Formula  Case  Theory  Remark  Loss of infrared intensity per cell, expressed as that of a single line of equal height [km/mol]
α-cristobalite SiO2(101) with 4.9 single silanols per nm²  loss peak (mostly the O-H stretch of weakly hydrogen-bonded OH bonded to Si; the lower in wavenumber of 2 such) in the infrared difference spectrum (after less before, reacting groups only, field normal to the surface, 20 cm-1 line width) of the step O-HfBr3* + H → O-HfBr2* + HBr (earlier: HfBr4 binds at O-H and loses Br as HBr), 1.6 nm² cell  r²SCAN+rVV10  not checked against measurements; the product may have lower forms  110